Simulation summary

According to r2SCAN hyperfine tensor, VV (q = 0) in zinc-blende SiC with Ge and Sn on the cap and back sites, respectively, and strain components (+0.5%, +0.5%, +0.5%) has a dipolar coupling b of ¹³C at C1 of 20.3 MHz.
According to r2SCAN hyperfine tensor, the NV⁻ center in diamond under (+0.2, +2, 0)% strain has a dipolar coupling b of ¹³C at C1 of 28.2 MHz.
According to r2SCAN hyperfine tensor, the +1 charge state of ClV with one carbon atom in a back position in 3C-SiC strained by (−2, −1.6, 0)% has a dipolar coupling b of ¹³C at C1 of 31.8 MHz.